Crystal; Space group; Method; Result
tetragonal Al4 Ga2 Pt1 Y1; P4/mmm, No. 123; r²SCAN; "4d-projected local density of states at the Fermi level per eV per yttrium atom 0.27; 5d-projected local density of states at the Fermi level per eV per platinum atom 0.041; 4s-projected local density of states at the Fermi level per eV per gallium atom 0.018; 4p-projected local density of states at the Fermi level per eV per gallium atom 0.16; 3p-projected local density of states at the Fermi level per eV per aluminum atom 0.15"
Rh5Pd; Cmmm; r²SCAN; "4d-projected local density of states at the Fermi level per eV per rhodium atom 1.51; 4d-projected local density of states at the Fermi level per eV per palladium atom 0.85"
tetragonal Al2 Ga1 V5; I4/mmm, No. 139; r²SCAN; "3d-projected local density of states at the Fermi level per eV per vanadium atom 1.17; 4s-projected local density of states at the Fermi level per eV per gallium atom 0.012; 4p-projected local density of states at the Fermi level per eV per gallium atom 0.15; 3p-projected local density of states at the Fermi level per eV per aluminum atom 0.18"
tetragonal As1 Ca2 Pt4 Si3; P-4m2, No. 115; r²SCAN; "3d-projected local density of states at the Fermi level per eV per calcium atom 0.33; 5d-projected local density of states at the Fermi level per eV per platinum atom 0.30; 3p-projected local density of states at the Fermi level per eV per silicon atom 0.47; 4s-projected local density of states at the Fermi level per eV per arsenic atom 0.061; 4p-projected local density of states at the Fermi level per eV per arsenic atom 0.21"
orthorhombic In1 Sc1 Ti1; Cmcm, No. 63; r²SCAN; "3d-projected local density of states at the Fermi level per eV per scandium atom 0.56; 3d-projected local density of states at the Fermi level per eV per titanium atom 0.71; 5s-projected local density of states at the Fermi level per eV per indium atom 0.017; 5p-projected local density of states at the Fermi level per eV per indium atom 0.19"
trigonal ordered Ta1.5Nb0.5InC; P3m1, No. 156; r²SCAN; "5d-projected local density of states at the Fermi level per eV per tantalum atom 0.67; 4d-projected local density of states at the Fermi level per eV per niobium atom 0.73; 5s-projected local density of states at the Fermi level per eV per indium atom 0.004; 5p-projected local density of states at the Fermi level per eV per indium atom 0.12; 2p-projected local density of states at the Fermi level per eV per carbon atom 0.062"
tetragonal Rh2 Si2 Tb1; I4/mmm, No. 139; r²SCAN; "5d-projected local density of states at the Fermi level per eV per terbium atom 0.68; 4d-projected local density of states at the Fermi level per eV per rhodium atom 0.39; 3p-projected local density of states at the Fermi level per eV per silicon atom 0.25"
monoclinic La5 P6 Sr1; C2/m, No. 12; r2SCAN+rVV10; "4d-projected local density of states at the Fermi level per eV per strontium atom 0.22; 5d-projected local density of states at the Fermi level per eV per lanthanum atom 0.15; 4f-projected local density of states at the Fermi level per eV per lanthanum atom 0.12; 3p-projected local density of states at the Fermi level per eV per phosphorus atom 0.93"
orthorhombic Ag4 Sc2 Zn3; Fmmm, No. 69; r²SCAN; "3d-projected local density of states at the Fermi level per eV per scandium atom 1.25; 4d-projected local density of states at the Fermi level per eV per silver atom 0.045; 3d-projected local density of states at the Fermi level per eV per zinc atom 0.011"
orthorhombic Ir3 Ta1 Zr2; Immm, No. 71; r²SCAN; "4d-projected local density of states at the Fermi level per eV per zirconium atom 0.26; 5d-projected local density of states at the Fermi level per eV per tantalum atom 0.24; 5d-projected local density of states at the Fermi level per eV per iridium atom 0.21"
tetragonal Ca5 Cu1 Mg1; P4/mmm, No. 123; r²SCAN; "3d-projected local density of states at the Fermi level per eV per calcium atom 0.81; 3d-projected local density of states at the Fermi level per eV per copper atom 0.039"
Y2AsSe; I41/amd; r²SCAN; "4d-projected local density of states at the Fermi level per eV per yttrium atom 0.55; 4s-projected local density of states at the Fermi level per eV per arsenic atom 0.003; 4p-projected local density of states at the Fermi level per eV per arsenic atom 0.081; 4p-projected local density of states at the Fermi level per eV per selenium atom 0.062"
monoclinic Mg2 Ru1 Si2; C2/m, No. 12; r²SCAN; "4d-projected local density of states at the Fermi level per eV per ruthenium atom 0.70; 3p-projected local density of states at the Fermi level per eV per silicon atom 0.35"
tetragonal Au1 Nb1 Pd6; P4/mmm, No. 123; r²SCAN; "4d-projected local density of states at the Fermi level per eV per niobium atom 0.54; 4d-projected local density of states at the Fermi level per eV per palladium atom 0.41; 5d-projected local density of states at the Fermi level per eV per gold atom 0.24"
Sr2Pt4SnSi3; P-4m2; r²SCAN; "4d-projected local density of states at the Fermi level per eV per strontium atom 0.37; 5d-projected local density of states at the Fermi level per eV per platinum atom 0.27; 5s-projected local density of states at the Fermi level per eV per tin atom 0.032; 5p-projected local density of states at the Fermi level per eV per tin atom 0.32; 3p-projected local density of states at the Fermi level per eV per silicon atom 0.39"
monoclinic Au1 Fe1 La3; C2/m, No. 12; r²SCAN; "5d-projected local density of states at the Fermi level per eV per lanthanum atom 0.88; 4f-projected local density of states at the Fermi level per eV per lanthanum atom 0.094; 3d-projected local density of states at the Fermi level per eV per iron atom 0.69; 5d-projected local density of states at the Fermi level per eV per gold atom 0.060"